First-principles data

According to r²SCAN, the barium europium aluminum oxide BaEuAl4O8 (space group P-31m) has a ΔHf of -3.30 eV per atom.

At the r²SCAN level, ZnPdRh2O6 (space group Cmmm) shows an ε2^inter(3 eV) of 8.3 and an ε2^inter(5 eV) of 7.8.

According to r²SCAN, HfV6Sn4 (space group R-3m) has a mean V spin magnetic moment including the spin polarization it induces of 0.77 μ_B.

According to r²SCAN, the 193Ir Mössbauer parameters of yttrium rhodium iridium silicide Y2Rh3IrSi4 (space group P-4m2) has an isomeric shift of iridium referred to Ir metal of 0.07 mm/s.

According to r2SCAN+rVV10, the potassium barium oxide K2Ba2O3 (space group C2/m) has a ΔHf of -2.09 eV per atom.

According to r²SCAN, Na7O2I2Cl (space group I4/mmm) has an energy above the convex hull of 6 meV per atom, a cohesion energy of 2.95 eV per atom, a crystal density of 3.08 g cm⁻³ and an E_form (SOC) of -1.528 eV per atom.

According to r²SCAN, the lanthanum cerium thorium nitride La4CeTh3N8 (space group R-3m) has an occupation n_5d per La atom of 1.5, a centroid of the occupied La 5d PDOS (EF = 0) of -2.49 eV, an occupation n_4f per La atom of 0.2, a centroid of the occupied La 4f PDOS (EF = 0) of -2.46 eV, an occupation n_5d per Ce atom of 1.6 and a centroid of the occupied Ce 5d PDOS (EF = 0) of -2.84 eV.

According to r²SCAN, MgPtIn4 (space group Cmcm) has a bandwidth of hyperbolic dispersion of 0.00 eV and an interband ε2 averaged over 800–2500 nm of 59.

At the r²SCAN level, the zinc gallium aluminum selenide Zn3GaAlSe6 (space group R3) shows an energy spacing of the two uppermost valence bands of 0.02 eV.

At the r²SCAN level, Ti2CuZn3 intermetallic (space group Fmmm) shows a magnetic moment on the copper atom of 0.05 μ_B.

At the r²SCAN level, BaCaLa2In4 intermetallic (space group R-3m) shows an elastic constant C11 of 77.6 GPa, an elastic constant C12 of 25.3 GPa, an elastic constant C13 of 21.0 GPa, an elastic constant C33 of 61.9 GPa, an elastic constant C44 of 16.7 GPa and an elastic constant C14 of -12.6 GPa.

At the r²SCAN level, Zr6Ga3C2N (space group C2/m) shows a N_4d(EF) of Zr in states/(eV·Zr atom) of 0.34, a N_4s(EF) of Ga in states/(eV·Ga atom) of 0.013, a N_4p(EF) of Ga in states/(eV·Ga atom) of 0.13, a N_2p(EF) of C in states/(eV·C atom) of 0.039 and a N_2p(EF) of N in states/(eV·N atom) of 0.022.

According to r²SCAN, Y2NiPdAl4 (space group Amm2) has a reflectivity (450 nm) of 51 %, a reflectivity (550 nm) of 53 %, a reflectivity (633 nm) of 57 % and a reflectivity (650 nm) of 58 %.

At the HSE06 level, the sodium copper thorium chloride NaCu2ThCl8 (space group P-1) shows a computed smallest direct band-gap energy Eg,dir of 1.05 eV and a computed band gap with SOC of 1.05 eV.

At the r²SCAN level, the strontium scandium zirconium oxide Sr2ScZrO6 (space group C2/m) shows a shortest Zr–O bond length of 2.08 Å, a shortest Sc–O bond length of 2.09 Å and a shortest Sr–O bond length of 2.52 Å.

According to r2SCAN shifted to the HSE06 gap, BaSr2OsO6(O2) (space group P2/m) has a computed absorption threshold measured from the band-gap energy of 0.07 eV, an absorption threshold for vertical transitions at α = 10 μm⁻¹ of 1.57 eV, an α_dir(589 nm) of 10 per μm and an ideal solar conversion efficiency of a 0.5 micron thick PV cell without phonon-assisted absorption of 30.2 %.